Calculated properties

Crystal	Symmetry	Case	Method	Remark	Result
wurtzite MgTe	-	point defect As_Mg, 1-in-18 replacement	r²SCAN	-	net spin moment of the cell 1 μB; largest spin moment on one atom 0.478 μB
CrS4Se2V2	P3m1, trigonal	point defect Br_Se (site 2 of 2), 1-in-8 replacement	BEEF-vdW	doubtful: the moment doesn't fit the electron count, so bands are partly filled on this k-mesh	net spin moment of the cell 10.37 μB; largest spin moment on one atom 1.567 μB
karrooite (MgO5Ti2)	Cmcm, orthorhombic	point defect Ir_Ti, 1-in-12 replacement	mTASK	-	net spin moment of the cell 1 μB; largest spin moment on one atom 0.707 μB
K2MgC2O6	R-3m	Ag substituting for Mg, 1 in 4	GGA-PBEsol	doubtful: the moment doesn't fit the electron count, so bands are partly filled on this k-mesh	net spin moment of the cell 0.777 μB; largest spin moment on one atom 0.246 μB
O3S	P2_1/c, monoclinic	point defect H_O (site 1 of 3), 1-in-24 replacement	r2SCAN+D3(BJ)	-	net spin moment of the cell 1 μB; largest spin moment on one atom 0.190 μB
AgCNO	P2_1/m, monoclinic	point defect As_O, 1-in-8 replacement	r2SCAN+D3(BJ)	-	net spin moment of the cell 1 μB; largest spin moment on one atom 0.131 μB
SnS2	I-42d	Al substituting for Sn, 1 in 10	PBEsol+D3	-	net spin moment of the cell 0.980 μB; largest spin moment on one atom 0.132 μB
intermetallic Pd5AuCu2	I4/mmm, tetragonal	point defect Ni_Cu, 1-in-8 replacement	GGA-PBEsol	doubtful	net spin moment of the cell 0.526 μB
rubidium nickel oxide Rb3NiO2	P4_2/mnm, tetragonal	point defect Co_Ni, 1-in-4 replacement	r²SCAN	-	net spin moment of the cell 5 μB; largest spin moment on one atom 1.748 μB
AgIn5S4Se4	P-42m, tetragonal	point defect As_Se, 1-in-8 replacement	r²SCAN	doubtful: the k-mesh, or the interpolation on it, may be too coarse	net spin moment of the cell 0.332 μB; largest spin moment on one atom 0.085 μB
K2NaSbO4	I-4	neutral Sb vacancy, 32-atom cell	GGA-PBEsol	-	net spin moment of the cell 5 μB; largest spin moment on one atom 1.151 μB
lead hafnium oxide PbHfO3	P2_1/m, monoclinic	point defect Sb_Pb, with 12.5% antimony	r²SCAN	doubtful	net spin moment of the cell 0.333 μB; largest spin moment on one atom 0.013 μB